Calculated properties

1. interstitial H in the Σ11 (113)[1$\bar{1}$0] symmetric tilt GB of CaF2-structured NiSi$_{2}$, solute coverage of one atom per 0.72 nm²: RPBE (remark: not checked against measurements) Rice-Wang strengthening energy per solute atom (positive = strengthening, negative = embrittling), solute left at its as-cleaved site -0.25 eV
2. the reaction W(C2H4)* → W* + C2H4* on W(110): harmonic transition-state theory on rev-vdW-DF2 (remark: this method missed its lab check on barriers) base-10 logarithm of the forward reaction rate constant in s⁻¹ at 200 °C 8.7, base-10 logarithm of the forward reaction rate constant in s⁻¹ at 300 °C 9.5, base-10 logarithm of the forward reaction rate constant in s⁻¹ at 400 °C 10.0, base-10 logarithm of the per-site reverse rate constant in s⁻¹ at 300 °C and unit coverages 8.1
3. HfO$_{2}$/SiO$_{2}$ on a (001)-oriented silicon substrate, O atom (bonded to 2 Si at 1.63 to 1.64 Å with an angle of 158°; 2.6 Å from the defect's centre; 0.1 Å into the Si from the Si/SiO2 interface at the channel's upper face) at interstitial H (charge 0; spin moment 1 μB; 0.2 Å into the Si from the Si/SiO2 interface at the channel's upper face) in a stack: PBEsol ΔSCF on HSE06 geometries (remark: atoms' shifts narrowly missed their lab check; one small model of the interface; the mean of any spin-split line) O 1s core-level shift relative to the same atom in the defect-free structure 0.12 eV
4. one Mo atom on free-standing pristine monolayer 1H-WSe2, at 2% biaxial tension: HSE06+rVV10 on r2SCAN+rVV10 geometries (remark: not checked against measurements; the top is a crossing of two electronic states; assumes that the spin changes freely) activation energy for penetration of the sheet from its lowest-energy site 2.61 eV
5. gas-phase reaction TeMe(nPr) → TeMe + nPr: ωB97M(2)//PBE0-D3(BJ) (remark: spin-orbit coupling is treated only roughly) BDE at 298 K 220.6 kJ mol⁻¹
6. 4H-SiC (P6$_{3}$mc, no. 186), vacancy on the carbon sublattice ($\mathrm{V_{C}}$), at the k site of C, total magnetic moment 0 μ_B for q = 0 and 1 μ_B for q = -1: HSE06 hybrid DFT (remark: one charge is never the lowest (negative U); such energies were too low in their lab check) vertical optical ionization energy, electron to the conduction band, initial charge state -1 1.07 eV, vertical emission energy for radiative hole capture at charge state -1 2.07 eV
7. gaseous AsOBr, name: bromooxoarsenic: ωB97X-D3(BJ) zero-point energy E$_{ZP}$ 0.100 eV
8. isolated Sr⁰–Os⁰ atom pair, lowest-energy electronic solution found, vs. two non-interacting atoms: scalar-relativistic CCSD(T) (remark: not checked against measurements; lacks spin-orbit coupling, which matters here; less sure, as one determinant describes the pair poorly) E$_{int}$ at R = 2.2 Å -0.266 eV
9. α-cristobalite SiO2(101) with 4.9 single silanols per nm², reaction O-SiMe3* + ZrCl4 → O-ZrCl3* + SiMe3Cl (inhibitor's displacement; following O-H* + SiMe3(NMe2) → O-SiMe3* + HNMe2; the grafted Si is bonded to one O of the surface), 1.63 nm² cell: r2SCAN+rVV10 (remark: not checked against measurements; a higher saddle may lie on the way) forward reaction barrier from the adsorbed state 1.81 eV, transition-state energy relative to the separated reactants 0.71 eV, energy barrier of the reverse surface reaction, from adsorbed products 1.51 eV, overall activation energy, largest rise from any state to a later one, with desorption included 1.81 eV
10. H-elimination step cyclo[C(CH$_{2}$CH$_{3}$)CH$_{2}$CH$_{2}$CHCHCH]* → cyclo[C(CH$_{2}$CH$_{3}$)CH$_{2}$CHCHCHCH]* + H* on an Ru(10$\bar{1}$1) slab: harmonic transition-state theory on optB88-vdW//rev-vdW-DF2 (remark: the same calculation in rev-vdW-DF2 missed its lab check on barriers) base-10 logarithm of the forward reaction rate constant in s⁻¹ at 200 °C 13.0, base-10 logarithm of the forward reaction rate constant in s⁻¹ at 300 °C 13.1, base-10 logarithm of the forward reaction rate constant in s⁻¹ at 400 °C 13.1, base-10 logarithm of the per-site reverse rate constant in s⁻¹ at 300 °C and unit coverages 7.2, base-10 logarithm of the reactive sticking coefficient at 300 °C 0.0
11. F-doped Rh Σ5 (310)[001] symmetric tilt grain boundary (fcc), solute coverage of one atom per 0.91 nm²: r2SCAN meta-GGA (remark: this method missed its lab check) E$_{seg}$,min (from a bulk Rh substitutional site, negative if bound) -1.51 eV
12. the gas-phase dissociative electron attachment e⁻ + SbH2(iPr) → SbH(iPr)⁻ + H: ωB97M-V//ωB97X-D3(BJ) (remark: not checked against measurements) thermochemical threshold at 0 K 1.61 eV